First-principles data

| Formula | Case | Theory | Remark | ΔE_vac relative to the adsorbate-free surface [eV] |
|---|---|---|---|---|
| α-cristobalite SiO2(101) with 4.9 single silanols per nm² | adsorbed product of the step O-Hf(C5H5)(NMe2)2* + O3 → O-Hf(C5H5)(NMe2)(NMeCH2-OOOH)* (earlier: HfCp(NMe2)3 binds at O-H and loses NMe2 as HNMe2), coverage 0.61 per nm² | r²SCAN on r²SCAN+rVV10 geometries | the product may have lower forms | -0.70 |